1. YIn3GaN5 (space group R3m, no. 160): r2SCAN volume 15 Å³ per atom
2. SrScTe3 (space group C2/m): r2SCAN volume 37 Å³ per atom